At the HSE06 on r²SCAN geometries level, an O atom (bonded to 1 In, 1 Ga and 2 Zn at 1.79 to 2.41 Å) in amorphous InGaZnO_x (In/Ga/Zn molar ratio 1/3/2) (defect-free, melt-quenched sample 5) (remark: such values missed their lab check; a learned potential made the glass) shows a ¹⁷O NMR quadrupolar coupling parameter C_Q of -3.52 MHz.

At the r²SCAN + spin-orbit coupling + Boltzmann transport with a constant mean free path level, Nb2CP in P63/mmc (r2SCAN structure) (remark: not checked against measurements) shows an orbital magnetoresistance with the field perpendicular to the current (three-axis average, field × mean free path = 100 T nm) of 2.0 %, an orbital magnetoresistance with the field perpendicular to the current (three-axis average, field × mean free path = 1000 T nm) of 50 %, a relative resistivity change from orbital motion in a longitudinal magnetic field, averaged over three axes at Bℓ = 100 T nm of 0.41 % and a relative resistivity change from orbital motion in a longitudinal magnetic field, averaged over three axes at Bℓ = 1000 T nm of 11 %.